DFT results

| Formula | Symmetry | System | Functional | Remark | H − H(R3m) [meV/atom] |
|---|---|---|---|---|---|
| wurtzite-derived ZnSiN2 | - | at 5 GPa | DFT (PBE) | doubtful: it includes the strain energy of another functional's geometry | -317.1 |
| monoclinic NaTaS3 | C2/m, no. 12 | at 2 GPa | optB88-vdW | doubtful: it includes the strain energy of another functional's geometry | -175.6 |
| cubic WS2 | Pa-3, no. 205 | at 3 GPa | PET-OMat-S (machine-learned potential) | doubtful: it includes the strain energy of another functional's geometry | 637.8 |